Calculated properties

1. Ba2AgBi2 (C2/m): r2SCAN+rVV10 zz component of the Ag electric-field-gradient tensor in its principal axis system 13.8 ×10²¹ V/m², asymmetry parameter of the electric field gradient at Ag 0.40